(0001) PdAlTe₂ surface in P3̄m1; r²SCAN+rVV10; surface energy γ 0.12 J/m2
(100) TiRu₄Si₅ surface in P4/mmm; r²SCAN; surface energy γ 2.07 J/m2
(010) BiP₉ surface in P2₁/m; r²SCAN; surface energy γ 0.05 J/m2
(011̄2) MgWN₂ surface in R3m; r²SCAN (remark: may be polar); surface energy γ 3.00 J/m2
Ba3GeO5 in P4/ncc, (111) surface; r²SCAN; surface energy γ 0.81 J/m2
(0001) CsC₈ surface in P6/mmm; r²SCAN+rVV10; surface energy γ 0.30 J/m2
Sc2Mg3Pb3 in P63/mcm, (0001) surface; r²SCAN; surface energy γ 0.69 J/m2
TmZrGa4 in C2/m, (10-1) surface; r²SCAN; surface energy γ 1.40 J/m2
(101̄0) KPt₄Cu surface in P6̄m2; r²SCAN; surface energy γ 1.25 J/m2
(0001) Mg₂Nb₂C surface in P3̄m1; r²SCAN; surface energy γ 0.75 J/m2
CuAl3PN5 in P-421m, (111) surface; r²SCAN+rVV10 (remark: may be polar); surface energy γ 2.73 J/m2
(100) LuYS₃ surface in Pnma; r²SCAN+rVV10; surface energy γ 1.03 J/m2
(101̄0) InBO₃ surface in P3̄1c; r²SCAN; surface energy γ 1.29 J/m2
(112) Ag₂BeSnS₄ surface in I4̄2m; r²SCAN (remark: may be polar); surface energy γ 0.48 J/m2
(101) Mg₂CdZn₂S₅ surface in I4̄m2; r²SCAN; surface energy γ 0.66 J/m2
(310) Li₇Zn₄GaN₆ surface in C222; r²SCAN; surface energy γ 1.21 J/m2
(121) HgZnSi₂As₄ surface in I4̄; r²SCAN+rVV10 (remark: may be polar); surface energy γ 0.84 J/m2
BaPd5 in P6/mmm, (30-31) surface; r²SCAN; surface energy γ 1.25 J/m2
(101̄4) Li₃Ta₈Ir₈Al₃Sn₃Ge₂ surface in R3m; r²SCAN (remark: may be polar); surface energy γ 2.37 J/m2
LuNi4As2 in P42/mnm, (221) surface, no spin; r²SCAN; surface energy γ 1.48 J/m2
C14 HfAl2 in P63/mmc, (10-13) surface; r²SCAN; surface energy γ 1.87 J/m2
(0001) Ba₂Hf₆N₉ surface in P3̄1m; r²SCAN; surface energy γ 0.41 J/m2
(101̄4) Bi₃B₄Br₅ surface in R3; r²SCAN+rVV10 (remark: perhaps lowered by a distortion); surface energy γ 0.26 J/m2
(110) Li₃Ag₂AuGa₄Al₂O₁₂ surface in C2/m; r²SCAN; surface energy γ 1.48 J/m2